First-principles data

According to OFR2, Ti2N2O (Cmc21) has a mean atomic volume of 16 Å3/atom.
According to LDA, ordered AlAs0.2Sb0.8 (#160) (under uniaxial strain of +3% in the [1-100] direction) has a mean atomic volume of 28 Å3/atom.